Calculated properties

compound; space group; functional; N(EF) [per eV per atom]
rhombohedral AgPdSe₂; R-3m; DFT-r2SCAN; 0.45